1. Cu9CoSb2 (No. 164): r2SCAN ρ 8.964 g/cm³, ⟨dNN⟩ 2.594 Å, lattice parameter along the a axis 5.352 Å, cell length c 6.530 Å, mean separation ⟨d⟩ between antimony and its 12 closest neighbors 2.699 Å, mean separation ⟨d⟩ between cobalt and its 12 closest neighbors 2.622 Å
2. Zr6RuSe2 (No. 189): r2SCAN ρ 7.465 g/cm³, ⟨dNN⟩ 2.781 Å, lattice parameter along the a axis 7.606 Å, cell length c 3.581 Å, mean separation ⟨d⟩ between selenium and its 9 closest neighbors 2.899 Å
3. AgHg2InSe4 (I-42m): r2SCAN ρ 6.756 g/cm³, ⟨dNN⟩ 2.635 Å, lattice parameter along the a axis 6.170 Å, cell length c 12.14 Å, mean separation ⟨d⟩ between selenium and its 4 closest neighbors 2.657 Å
4. YScTa2Ir4Sb2P2 (No. 6): HSE06 ρ 11.32 g/cm³, ⟨dNN⟩ 2.555 Å, lattice parameter along the a axis 6.088 Å, cell parameter along the b axis 4.329 Å, cell length c 8.743 Å, β angle of the conventional unit cell 90.26 deg
5. TaTiP2 (No. 7): r2SCAN ρ 7.710 g/cm³, ⟨dNN⟩ 2.499 Å, lattice parameter along the a axis 4.694 Å, cell parameter along the b axis 4.693 Å, cell length c 6.149 Å, β angle of the conventional unit cell 112.4 deg
6. BaSrCa2Te8 (P422): HSE06 ρ 5.383 g/cm³, ⟨dNN⟩ 2.989 Å, lattice parameter along the a axis 6.980 Å, cell length c 8.395 Å, mean separation ⟨d⟩ between barium and its 8 closest neighbors 3.548 Å, mean separation ⟨d⟩ between strontium and its 8 closest neighbors 3.465 Å
7. Ag2CoIrTe4 (No. 10): r2SCAN ρ 7.676 g/cm³, ⟨dNN⟩ 2.607 Å, mean separation ⟨d⟩ between iridium and its 6 closest neighbors 2.648 Å, mean separation ⟨d⟩ between cobalt and its 6 closest neighbors 2.582 Å
8. ordered InSe0.5S0.5 (No. 1): r2SCAN+D3(BJ) ρ 5.570 g/cm³, ⟨dNN⟩ 2.591 Å, mean separation ⟨d⟩ between selenium and its 3 closest neighbors 2.673 Å, mean separation ⟨d⟩ between sulfur and its 3 closest neighbors 2.571 Å
9. Ba6Sn3Al2In (No. 8): r2SCAN ρ 4.153 g/cm³, ⟨dNN⟩ 3.115 Å, lattice parameter along the a axis 8.132 Å, cell parameter along the b axis 14.08 Å, cell length c 9.815 Å, β angle of the conventional unit cell 106.3 deg
10. Mg5PdIn2 (No. 139): r2SCAN ρ 4.723 g/cm³, ⟨dNN⟩ 3.040 Å, lattice parameter along the a axis 6.156 Å, cell length c 8.490 Å, mean separation ⟨d⟩ between palladium and its 12 closest neighbors 3.053 Å, mean separation ⟨d⟩ between magnesium and its 12 closest neighbors 3.053 Å
11. Ge10SnSi3C2 (No. 8): r2SCAN ρ 5.013 g/cm³, ⟨dNN⟩ 2.198 Å, lattice parameter along the a axis 13.17 Å, cell parameter along the b axis 7.663 Å, cell length c 7.633 Å, β angle of the conventional unit cell 124.9 deg
12. W5Sn (No. 65): r2SCAN ρ 17.35 g/cm³, ⟨dNN⟩ 2.742 Å, lattice parameter along the a axis 4.497 Å, cell parameter along the b axis 13.59 Å, cell length c 3.252 Å, mean separation ⟨d⟩ between tungsten and its 8 closest neighbors 2.775 Å
13. NaLiCuAs (No. 40): PBEsol ρ 3.821 g/cm³, ⟨dNN⟩ 2.589 Å, lattice parameter along the a axis 5.090 Å, cell parameter along the b axis 6.897 Å, cell length c 8.337 Å, mean separation ⟨d⟩ between sodium and its 15 closest neighbors 3.158 Å
14. SrSiBi2O8 (P-3): PBEsol ρ 6.674 g/cm³, ⟨dNN⟩ 1.934 Å, lattice parameter along the a axis 5.157 Å, cell length c 7.148 Å, mean separation ⟨d⟩ between bismuth and its 4 closest neighbors 2.030 Å
15. Sc4Co5RhSn4 (No. 6): r2SCAN ρ 7.538 g/cm³, ⟨dNN⟩ 2.621 Å, lattice parameter along the a axis 7.483 Å, cell parameter along the b axis 4.356 Å, cell length c 7.550 Å, β angle of the conventional unit cell 109.6 deg
16. CuAg2InP2O8 (No. 12): HSE06 ρ 5.588 g/cm³, ⟨dNN⟩ 1.717 Å, lattice parameter along the a axis 8.568 Å, cell parameter along the b axis 5.553 Å, cell length c 7.391 Å, β angle of the conventional unit cell 99.29 deg
17. Ca2SF2 (No. 139): r2SCAN ρ 3.016 g/cm³, ⟨dNN⟩ 2.459 Å, mean separation ⟨d⟩ between sulfur and its 20 closest neighbors 3.394 Å
18. Np2O2IBr (No. 74): rev-vdW-DF2 ρ 8.711 g/cm³, ⟨dNN⟩ 2.619 Å, lattice parameter along the a axis 5.557 Å, cell parameter along the b axis 5.572 Å, cell length c 17.56 Å, mean separation ⟨d⟩ between iodine and its 17 closest neighbors 3.747 Å
19. Ca4PdAu3Al4Ge4 (No. 160): r2SCAN ρ 6.106 g/cm³, ⟨dNN⟩ 2.696 Å, lattice parameter along the a axis 8.590 Å, cell length c 16.04 Å, mean separation ⟨d⟩ between palladium and its 6 closest neighbors 2.582 Å, mean separation ⟨d⟩ between gold and its 6 closest neighbors 2.683 Å
20. InGaAl10N10As2 (No. 1): r2SCAN ρ 4.127 g/cm³, ⟨dNN⟩ 1.937 Å, lattice parameter along the a axis 6.179 Å, cell parameter along the b axis 6.588 Å, cell length c 8.605 Å, mean separation ⟨d⟩ between gallium and its 4 closest neighbors 2.059 Å
21. Ba2SrIn2P4 (No. 12): HSE06 ρ 4.688 g/cm³, ⟨dNN⟩ 2.761 Å, lattice parameter along the a axis 16.41 Å, cell parameter along the b axis 4.231 Å, cell length c 7.742 Å, β angle of the conventional unit cell 109.4 deg
22. Sr4ZnCdO6 (No. 12): PBEsol ρ 5.625 g/cm³, ⟨dNN⟩ 2.188 Å, lattice parameter along the a axis 5.318 Å, cell parameter along the b axis 13.22 Å, cell length c 5.314 Å, β angle of the conventional unit cell 99.29 deg
23. Ce4S5O3 (No. 215): r2SCAN ρ 5.361 g/cm³, ⟨dNN⟩ 2.653 Å, lattice parameter along the a axis 6.198 Å, mean separation ⟨d⟩ between oxygen and its 4 closest neighbors 2.654 Å, mean separation ⟨d⟩ between sulfur and its 4 closest neighbors 2.704 Å
24. Ag12SnSb3 (No. 42): r2SCAN ρ 9.570 g/cm³, ⟨dNN⟩ 2.942 Å, mean separation ⟨d⟩ between tin and its 12 closest neighbors 2.998 Å, mean separation ⟨d⟩ between antimony and its 12 closest neighbors 3.026 Å
25. K4NiPdTe4 (No. 12): r2SCAN ρ 4.306 g/cm³, ⟨dNN⟩ 2.951 Å, lattice parameter along the a axis 11.03 Å, cell parameter along the b axis 7.910 Å, cell length c 7.874 Å, β angle of the conventional unit cell 110.9 deg
26. CdPbP2 (No. 122): r2SCAN ρ 5.851 g/cm³, ⟨dNN⟩ 2.590 Å, lattice parameter along the a axis 6.015 Å, cell length c 11.97 Å, mean separation ⟨d⟩ between lead and its 4 closest neighbors 2.622 Å
27. Sr4Ni2AgAuAl8 (No. 8): r2SCAN ρ 4.625 g/cm³, ⟨dNN⟩ 2.643 Å, lattice parameter along the a axis 8.354 Å, cell parameter along the b axis 14.68 Å, cell length c 6.150 Å, β angle of the conventional unit cell 109.8 deg
28. La10Co2InSn (No. 139): r2SCAN ρ 6.945 g/cm³, ⟨dNN⟩ 3.131 Å, lattice parameter along the a axis 7.073 Å, cell length c 16.64 Å, mean separation ⟨d⟩ between tin and its 12 closest neighbors 3.556 Å, mean separation ⟨d⟩ between indium and its 12 closest neighbors 3.572 Å
29. Sc4N2O3 (No. 12): HSE06 ρ 3.793 g/cm³, ⟨dNN⟩ 2.075 Å, lattice parameter along the a axis 10.40 Å, cell parameter along the b axis 3.157 Å, cell length c 8.058 Å, β angle of the conventional unit cell 122.1 deg
30. CuAgAl2O4 (No. 10): HSE06 ρ 5.725 g/cm³, ⟨dNN⟩ 1.910 Å, mean separation ⟨d⟩ between copper and its 2 closest neighbors 1.914 Å, mean separation ⟨d⟩ between silver and its 2 closest neighbors 2.050 Å
31. Cs2MgBr3Cl (No. 71): HSE06 ρ 3.738 g/cm³, ⟨dNN⟩ 2.923 Å, lattice parameter along the a axis 5.154 Å, cell parameter along the b axis 5.449 Å, cell length c 17.88 Å, average distance between each Cl atom and its closest neighbour 2.577 Å
32. Fe4Cu2Al3Ga3 (No. 139): PBEsol ρ 7.324 g/cm³, ⟨dNN⟩ 2.469 Å, lattice parameter along the a axis 4.129 Å, cell length c 17.03 Å, mean separation ⟨d⟩ between aluminum and its 14 closest neighbors 2.673 Å, mean separation ⟨d⟩ between gallium and its 14 closest neighbors 2.672 Å